DFT results

| Formula | System | Theory | Remark | Lower bound on log10 of the TiN(100):SiO₂ uptake-rate ratio at 250 °C | Lower bound on log10 of the TiN(100):SiO₂ uptake-rate ratio at 350 °C | Upper-bound log10 uptake-rate ratio TiN(100)/SiO₂ at 250 °C | Upper-bound log10 uptake-rate ratio TiN(100)/SiO₂ at 350 °C |
|---|---|---|---|---|---|---|---|
| bare TiN(100) vs. a-SiO₂, σ(OH) = 4.1 nm⁻² | initial uptake of tricarbonyl(trimethylenemethane)ruthenium after the inhibitor aniline (100 Pa; a full layer wherever it stays), precursor pressure of 10 Pa | transition-state theory on optB88-vdW//r2SCAN+rVV10 (no better than guessing on published processes) | r2SCAN+rVV10 missed its lab check on sticking probabilities; first steps on ideal surfaces, not a film's selectivity; one patch of a glass that a learned potential made; the limits are for a further step that takes 1 s or no time; the reference surface relaxed to a lower form; the slab has a lower form; this approach missed its lab check on selectivity; uptake on TiN(100) is rough | -42.1 | -35.5 | -39.9 | -31.6 |